First-principles data

Task: estimate the rev-vdW-DF2 result for YCI [No. 12].
Answer: formation energy per atom -0.95 eV per atom

Task: estimate the r2SCAN meta-GGA result for Pd2CaSi2 [No. 139].
Answer: shear modulus 47 GPa and tensile modulus 125 GPa

Q: What does DD-RSH-CAM with spin-orbit coupling give for GaSb3O14P2 [No. 166]?
A: The theoretical energy band gap is 6.30 eV.

Q: What does r2SCAN meta-GGA give for H7Si14C14O3 [No. 148]?
A: The net spin moment is 0.00 μB/atom.

Task: estimate the r2SCAN meta-GGA result for the (010) surface of Li2CdSnS4 [Pmn21].
Answer: ionization energy 6.34 eV

Q: What does r2SCAN+rVV10 give for Cd2Hg2MgSe5 [No. 119]?
A: The formation energy per atom is -0.67 eV per atom.

Task: estimate the r2SCAN+rVV10 result for Th3LaC4 [No. 221].
Answer: compression modulus 136 GPa

Q: What does r2SCAN meta-GGA give for Ta3Re2C [P4132]?
A: The net spin moment is 0.00 μB/atom.